Computed values

Task: estimate the RPBE result for Al3P2As [Cc] (remark: doubtful).
Answer: average electron effective mass 0.33 m₀

Task: estimate the LDA result for SnO2 [P6_322] (remark: doubtful).
Answer: hole effective mass mh* harmonically averaged over directions 3.689 m₀

Task: estimate the r2SCAN result for V2Zn2SiO7 [P-42_1m].
Answer: total magnetic moment per atom 0.00 μB per atom

Q: What does r2SCAN give for ordered Ge0.4Si0.6 [Imm2] (uniaxial strain ∥ [001]: +1%, transverse dimensions constant)?
A: The average electron effective mass is 0.27 m₀.